Q: What does r²SCAN give for Ta₅Si₃N in No. 193?
A: The ρ is 12.96 g/cm^3, the E_compound − E_competing phases is 57 meV/atom, the energy of cohesion is 7.22 eV per atom and the Fermi-level density of states is 0.33 per eV per atom.

Q: What does r2SCAN+U give for the MnZnSi₂O₆(010) surface in No. 14?
A: The E_surf is 0.9 J/m2.